Simulation summary

NiCdF$_6$ [R$\bar{3}$] by r2SCAN+rVV10 => bulk modulus 22 GPa
WOCl$_3$ [P4$_2$/n] by r2SCAN+rVV10 => bulk modulus 21 GPa